Computed values

Formula	System	Theory	Remark	In 3d core-level binding energy shift relative to the In average in the defect-free film [eV]
amorphous InGaZnO4 quenched at 270 K/ps	In atom (with a share of the trapped electrons; neighbours O at 2.19, 2.21, 2.22, 2.34 and 2.52 Å; nearest metal In at 2.66 Å; 4.64 Å from the defect) at an O vacancy holding one H (charge -1; as H on metal; the missing O was bonded to 1 In, 1 Ga and 1 Zn; nearest metals Zn at 1.5 Å, Ga at 2.0 Å, In at 2.8 Å, In at 3.2 Å and Ga at 3.3 Å)	HSE06 ΔSCF on r2SCAN geometries	not checked against measurements; a learned potential made the glass; it may ionize in a larger cell; metals trap two of the electrons, and in HSE06 such forms are almost never as stable as charge +1; without the cell's charged background, about 0.2 eV higher per unit of positive charge	-0.51